TaNbO5 in P1, Ti substituting for Nb, 1 in 4 | DFT (PBE) | lattice constant a: 3.862 Å | lattice constant b: 3.926 Å | lattice constant c: 6.794 Å | mean distance from the doped site to its 6 nearest neighbours: 2.008 Å | change in volume per atom: -0.791 %
InGa5P3Sb2As in Pm | PET-OMat-S (machine-learned potential) | formation energy: -0.25 eV/atom
silicon carbide (SiC) in P3m1, boron substituting for carbon (B_C) (site 3 of 5), 5% B | DFT (PBE) | calculated widest gap near the Fermi level: 1.175 eV | calculated gap between filled and empty levels: 0.000 eV [expt.: undoped SiC (6H): band gap 3.02 eV (below 5 K)]
Hf2NbZr3C3N3 in P31m | DFT (PBE) | formation energy: -1.14 eV/atom
Sc3RuC4(100) in Immm, 8.2 Å film | MACE-MPA-0 (machine-learned potential) | surface energy: 1.76 J/m2
BaSrZrSnO6 in F-43m | rigid-ion Morse (force field) | volume: 14.2 Å³/atom
ScInO3(0001) in R-3, 9.6 Å film | DFT-LDA | ionization potential: 6.79 eV
CoNiF4 in Cmmm, (010) surface, 13.3 Å film | DFT (PBE) | electron affinity: 5.91 eV